With HSE06, we obtain for Zr₂TiCu intermetallic (space group P4/mmm, tetragonal) a theoretical energy band gap of 0.00 eV.

Calculations on Nb4CoIr3 (space group I4/mmm) with RPA@r2SCAN yield a ΔHf of -0.42 eV atom⁻¹.